{"compound": "Ta₄RuRh₅", "space_group": "P1̄", "method": "r2SCAN meta-GGA", "states at the Fermi level per eV per atom of its element (Ta 5d)": 0.91, "states at the Fermi level per eV per atom of its element (Ru 4d)": 0.42, "states at the Fermi level per eV per atom of its element (Rh 4d)": 0.49}
{"compound": "Ca2MgCu2", "space_group": "Immm", "method": "r2SCAN meta-GGA", "interband ε2 (3 eV)": 3.6, "interband ε2 (5 eV)": 2.7}
{"compound": "K₂TlAsF₆", "space_group": "P1", "method": "r2SCAN meta-GGA", "field gradient Vzz (Tl) [×10²¹ V/m²]": -30.8, "field gradient's asymmetry (Tl)": 0.16, "field gradient Vzz (As) [×10²¹ V/m²]": -18.6, "field gradient's asymmetry (As)": 0.02, "quadrupole coupling size (As) [MHz]": 140, "highest NQR line (As) [MHz]": 70.0}
{"compound": "AgPtRhO₄", "space_group": "Imma", "method": "r2SCAN meta-GGA", "mean Bader basin volume (Ag) [Å³]": 19.9, "mean Bader basin volume (Pt) [Å³]": 13.5, "mean Bader basin volume (Rh) [Å³]": 12.6, "mean Bader basin volume (O) [Å³]": 10.5}
{"compound": "Ti₃Ga₃Al₂", "space_group": "Pmmm", "method": "r2SCAN meta-GGA", "remark": "metallic, and in good metals electrons carry most of the heat", "bulk over shear modulus": 1.46, "longitudinal sound speed [km/s]": 6.46, "transverse sound speed [km/s]": 3.87, "mean sound speed [km/s]": 4.28, "Debye temperature [K]": 511, "minimum lattice thermal conductivity [W/(m K)]": 1.3}
{"compound": "TaNb6Ni6", "space_group": "R-3m", "method": "r2SCAN meta-GGA", "electrons per atom (filled shells, Ta 5d)": 4.2, "band centre from the Fermi level (filled shells, Ta 5d) [eV]": -2.73, "electrons per atom (filled shells, Nb 4d)": 4.3, "band centre from the Fermi level (filled shells, Nb 4d) [eV]": -2.26, "electrons per atom (filled shells, Ni 3d)": 8.7, "band centre from the Fermi level (filled shells, Ni 3d) [eV]": -2.47}
{"compound": "thallium cobalt trichloride", "space_group": "P6₃/mmc", "method": "r²SCAN+U", "energy of formation [eV/atom]": -1.11}
{"compound": "InGaBi", "space_group": "P2₁/m", "method": "r²SCAN+rVV10", "states at Fermi level with spin-orbit coupling [per eV per atom]": 0.42}
{"compound": "Mg₂ScUN₄", "space_group": "P2/m", "method": "r2SCAN meta-GGA", "nearest neighbours (U–N) [Å]": 2.17, "nearest neighbours (Sc–N) [Å]": 2.22, "nearest neighbours (Mg–N) [Å]": 2.27}
{"compound": "RbK₃Mg₂Ge₂", "space_group": "Pm", "method": "r²SCAN shifted to the HSE06 gap", "computed onset above band gap [eV]": 0.53, "onset of direct absorption at 10 per μm [eV]": 1.46, "direct absorption at 589 nm [per μm]": 63, "efficiency of an ideal solar cell 0.5 μm thick by direct absorption [%]": 1.2}
{"compound": "LaTb3Cr4O12", "space_group": "Pm", "method": "r²SCAN+U", "electrons per atom (filled shells, La 5d)": 1.2, "band centre from the valence band top (filled shells, La 5d) [eV]": -3.74, "electrons per atom (filled shells, La 4f)": 0.2, "band centre from the valence band top (filled shells, La 4f) [eV]": -2.62, "electrons per atom (filled shells, Tb 5d)": 1.2, "band centre from the valence band top (filled shells, Tb 5d) [eV]": -3.74}
{"compound": "GdYBr₆", "space_group": "C2", "method": "r²SCAN+rVV10", "energy above hull [meV/atom]": 14, "cohesive energy [eV/atom]": 4.30, "density [g/cm³]": 4.32}
{"compound": "CaLa₂HfAs₄", "space_group": "P2/m", "method": "r²SCAN+rVV10", "wavelength (dip in reflectance) [nm]": 460, "reflectance (dip in reflectance) [%]": 34}
{"compound": "C₁₅H₁₈INO", "space_group": "P1̄", "method": "r²SCAN+rVV10", "distance to the next valence band [eV]": 0.14}
{"compound": "Mo2Mn3Fe", "space_group": "P63/mmc", "method": "r2SCAN meta-GGA", "elastic constant (C11) [GPa]": 288, "elastic constant (C12) [GPa]": 90.5, "elastic constant (C13) [GPa]": 86.0, "elastic constant (C33) [GPa]": 346, "elastic constant (C44) [GPa]": 111}
{"compound": "ordered Hg₀.₈Cd₀.₂S", "space_group": "P3m1", "method": "HSE06 + SOC", "electron mass in the lightest direction [m_e]": 0.084, "electron mass in the heaviest direction [m_e]": 0.096, "electron density of states mass [m_e]": 0.081, "effective density of conduction states at 300 K [per cm³]": 5.8e+17, "hole mass [m_e]": 1.2, "hole mass in the lightest direction [m_e]": 0.83}